Simulation summary

Compound, Space group, Method, Result
triclinic Al2FeSe3S, P1, DFT (r2SCAN), "rms displacement at 298 K (Se, a) 0.103 Å; rms displacement at 298 K (Se, b) 0.103 Å; rms displacement at 298 K (Se, c) 0.107 Å; rms displacement at 298 K (S, a) 0.109 Å; rms displacement at 298 K (S, b) 0.101 Å; rms displacement at 298 K (S, c) 0.099 Å"
monoclinic Li2SeO4·H2O, P21, DFT (r2SCAN), "rms displacement at 298 K (Li, a) 0.139 Å; rms displacement at 298 K (Li, b) 0.127 Å; rms displacement at 298 K (Li, c) 0.127 Å; rms displacement at 298 K (H, a) 0.205 Å; rms displacement at 298 K (H, b) 0.266 Å; rms displacement at 298 K (H, c) 0.213 Å"